HSE06-D3(BJ)//r2SCAN+rVV10 run on (101) facet of anatase TiO2, fluorinated with 10.3 F per nm², reaction Ti(NMe2)2* + F* + Ga(NMe2)3(g) → Ti(NMe2)3* + GaF(NMe2)2(g) at a top Ti atom (originally bonded to 4 O and 2 F), simulation cell with a 1.16 nm² cross-section parallel to the surface (remark: not checked against measurements; a state may be metastable) finished: reaction energy for uptake of the ligand = 1.23 eV
rev-vdW-DF2//r2SCAN+rVV10 run on Ni(111) with an adatom, reaction Ni* + Htfac(g) → Ni(tfac)* + 0.5 H2(g) (tfac = trifluoroacetylacetonate) at the added Ni atom (originally bonded to 3 Ni), 1.30 nm² cell (remark: not checked against measurements) finished: reaction energy for uptake of the ligand = -1.36 eV
r2SCAN+rVV10 run on alpha-AlF3 (01-12), 6-fold coordinated site, reaction AlCl* + F* + HCl(g) → AlCl2* + HF(g) at a top Al atom (originally bonded to 6 F), simulation cell with a 1.92 nm² cross-section parallel to the surface (remark: not checked against measurements; a state may be metastable) finished: reaction energy for uptake of the ligand = 0.89 eV
HSE06-D3(BJ)//r2SCAN+rVV10 run on fluorinated α-Al2O3(0001), with 10.2 F per nm², reaction Al* + F* + SiBr4(g) → AlBr* + SiFBr3(g) at a top Al atom (originally bonded to 3 F and 3 O), in a rebuilt form of the surface, 1.37 nm² cell (remark: not checked against measurements; the surface has many rebuilt forms, and lower ones may exist) finished: reaction energy for uptake of the ligand = -0.66 eV
r2SCAN+rVV10 run on ScF3(100) at its fivefold site, reaction Sc(OH)* + F* + H2O(g) → Sc(OH)2* + HF(g) at a top Sc atom (originally bonded to 5 F), 1.62 nm² cell (remark: not checked against measurements; includes a rearrangement of the surface) finished: reaction energy for uptake of the ligand = 0.50 eV
RPBE//r2SCAN+rVV10 run on GaF3(01-12) slab at its fivefold-coordinated site, reaction GaH* + F* + H2(g) → GaH2* + HF(g) at a top Ga atom (originally bonded to 5 F), simulation cell with a 2.01 nm² cross-section parallel to the surface (remark: not checked against measurements; a state may be metastable) finished: reaction energy for uptake of the ligand = 1.08 eV
rev-vdW-DF2//r2SCAN+rVV10 run on adsorbate-free Y2O3(111) (bixbyite), reaction YCl3* + NH3(g) → YCl3(NH3)* at a top Y atom (originally bonded to 5 O), simulation cell with a 1.94 nm² cross-section parallel to the surface (remark: not checked against measurements; a state may be metastable) finished: reaction energy for uptake of the ligand = -0.35 eV
rev-vdW-DF2//r2SCAN+rVV10 run on β-ZrF4(-111), reaction Zr(NH3)* + NH3(g) → Zr(NH3)2* at a top Zr atom (originally bonded to 6 F), 1.80 nm² cell (remark: not checked against measurements; a state may be metastable) finished: reaction energy for uptake of the ligand = -0.85 eV
r2SCAN+rVV10 run on δ-ZnCl2 (100) slab, reaction Zn(PEt3)* + PEt3(g) → Zn(PEt3)2* at a top Zn atom (originally bonded to 4 Cl), simulation cell with a 1.82 nm² cross-section parallel to the surface (remark: not checked against measurements) finished: reaction energy for uptake of the ligand = -0.82 eV
rev-vdW-DF2//r2SCAN+rVV10 run on ZnF2(101), reaction Zn(CH3)* + F* + CH4(g) → Zn(CH3)2* + HF(g) at a top Zn atom (originally bonded to 5 F), 1.32 nm² cell (remark: not checked against measurements; a state may be metastable) finished: reaction energy for uptake of the ligand = 1.97 eV
r2SCAN+rVV10 run on NiCl2(10-14) + 1 NiCl2 unit, reaction Ni(C2H5)* + Cl* + C2H6(g) → Ni(C2H5)2* + HCl(g) at the added Ni atom (originally bonded to 4 Cl), simulation cell with a 1.44 nm² cross-section parallel to the surface (remark: not checked against measurements) finished: reaction energy for uptake of the ligand = 1.68 eV
ωB97M-V//r2SCAN+rVV10 run on HfF4 (-111), reaction HfCl2* + F* + SiCl4(g) → HfCl3* + SiFCl3(g) at a top Hf atom (originally bonded to 6 F), simulation cell with a 1.78 nm² cross-section parallel to the surface (remark: not checked against measurements; a state may be metastable) finished: reaction energy for uptake of the ligand = 0.03 eV
ωB97M-V//r2SCAN+rVV10 run on clean (010)-oriented β-Ga2O3 slab, reaction Ga(SCH3)2* + CH3SH(g) → Ga(SCH3)3* + H* (on O) at a top Ga atom (originally bonded to 3 O), simulation cell with a 1.37 nm² cross-section parallel to the surface (remark: not checked against measurements; a state may be metastable; the surface is metastable, as it has a lower form) finished: reaction energy for uptake of the ligand = -1.31 eV
rev-vdW-DF2//r2SCAN+rVV10 run on CuCl2 (001), reaction Cu* + CNCH3(g) → Cu(CNCH3)* at a top Cu atom (originally bonded to 4 Cl), simulation cell with a 1.67 nm² cross-section parallel to the surface (remark: not checked against measurements; a lower magnetic state may exist; a structure isn't fully relaxed; another spin state is close in energy; includes a change of distant moments; its electronic state is in doubt) finished: reaction energy for uptake of the ligand = -1.22 eV
r2SCAN+rVV10 run on fluorinated MgO(111), with 13.1 F per nm², reaction Mg(CH3)* + F* + CH4(g) → Mg(CH3)2* + HF(g) at a top Mg atom (originally bonded to 3 O and 3 F), simulation cell with a 1.22 nm² cross-section parallel to the surface (remark: not checked against measurements) finished: reaction energy for uptake of the ligand = 3.31 eV
r2SCAN+rVV10 run on MnCl2 (10-14), reaction Mn(NMe3)* + NMe3(g) → Mn(NMe3)2* at a top Mn atom (originally bonded to 5 Cl), simulation cell with a 1.58 nm² cross-section parallel to the surface (remark: not checked against measurements; a state may be metastable) finished: reaction energy for uptake of the ligand = -0.38 eV